Calculated properties

- Rh3MgB in Imm2, orthorhombic: DFT (r2SCAN) Mg-site V_zz 1.38 ×10²¹ V/m², magnesium electric field gradient (EFG) asymmetry parameter 0.96, Mg quadrupolar coupling constant C_Q (absolute value) 6.63 MHz, Mg NQR frequency ν_NQR (highest line) 1.77 MHz, B-site V_zz 0.35 ×10²¹ V/m², boron electric field gradient (EFG) asymmetry parameter 0.07
- Ca3MgPd3 in Cmcm: DFT (r2SCAN) C_abs/V of a small sphere in water (400–700 nm) 35 μm²/μm³, C_abs/V of a small sphere in water (700–1350 nm) 5.5 μm²/μm³
- CuCrN4H12O4 in C2/c, monoclinic: r2SCAN+U+rVV10 d_NN(N–H) 1.02 Å, d_NN(Cr–O) 1.64 Å, d_NN(Cu–N) 2.01 Å
- Fe14Sr14O39 in P1, triclinic: r2SCAN+U electron m* at 23° relative to [11−1] 3.2 mₑ, electron m* at 27° relative to [1−11] 5.6 mₑ, electron m* at 3° relative to [011] 10 mₑ
- Zn3Fe2Zr3 in P-62m, hexagonal: DFT (r2SCAN) optical reflectivity R at 450 nm 57 %, optical reflectivity R at 550 nm 53 %, optical reflectivity R at 633 nm 59 %, optical reflectivity R at 650 nm 60 %
- Zr3OsCu in Cmcm: DFT (r2SCAN) Zr 4d PDOS at E_F (states/eV/Zr atom) 0.92, Os 5d PDOS at E_F (states/eV/Os atom) 0.28, Cu 3d PDOS at E_F (states/eV/Cu atom) 0.18
- FeLaCaO4 in I4mm, tetragonal: r2SCAN+U energy offset ΔE to the next same-spin valence band 0.30 eV
- RuMg7Y3 in P63/mmc, hexagonal: DFT (r2SCAN) plasma frequency ω_p 2.94 eV, root-mean-square Fermi velocity 3.95 ×10⁵ m/s, ρ_0 × λ 24.6 ×10⁻¹⁶ Ω m², smallest principal plasma frequency 2.79 eV, ω_p,max 3.22 eV, resistivity–mean free path product along the best axis 21.1 ×10⁻¹⁶ Ω m²
- TmAl2 in Fd-3m: DFT (r2SCAN) Tm 5d orbital occupancy per atom 2.2, band center ε_5d − E_F of occupied Tm states -1.94 eV, Al 3p orbital occupancy per atom 2.3, band center ε_3p − E_F of occupied Al states -3.24 eV
- InAgPdSr in R3m, rhombohedral: DFT (r2SCAN) optical reflectivity R at 450 nm 41 %, optical reflectivity R at 550 nm 62 %, optical reflectivity R at 633 nm 68 %, optical reflectivity R at 650 nm 69 %
- ThK2Se3 in C2/m, monoclinic: r2SCAN+rVV10 centre of gravity of the occupied Se 4p states with respect to the top of the valence band -0.92 eV
- Sr2Mg12Au7 in P-6: DFT (r2SCAN) plasma frequency ω_p 4.33 eV, root-mean-square Fermi velocity 6.02 ×10⁵ m/s, ρ_0 × λ 17.3 ×10⁻¹⁶ Ω m², smallest principal plasma frequency 3.87 eV, ω_p,max 5.13 eV, resistivity–mean free path product along the best axis 12.3 ×10⁻¹⁶ Ω m²